{"formula": "glassy InGaZnO4", "case": "O atom (neighbours Ga at 1.84 Å (which has 4 O), In at 2.06 Å (4 O), In at 2.22 Å (6 O); 2.46 Å from the defect) at an O vacancy (charge +2; the missing O was bonded to 2 In and 1 Ga; nearest metals Ga at 2.1 Å, In at 2.5 Å, In at 2.5 Å, Ga at 2.6 Å and Ga at 3.3 Å)", "xc": "HSE06 ΔSCF on r2SCAN geometries", "remark": "not checked against measurements; a learned potential made the glass; without the cell's charged background, about 0.2 eV higher per unit of positive charge", "O 1s BE shift vs. mean O BE of the defect-free film [eV]": 0.35}